Simulation summary

DFT-HSE06 predicts that RbCeS2 (space group R-3m) has a largest atomic spin magnetic moment of 0.983 μB.
DFT-PBEsol predicts that MgMn2HfO6 (space group R3) has a largest atomic spin magnetic moment of 3.912 μB.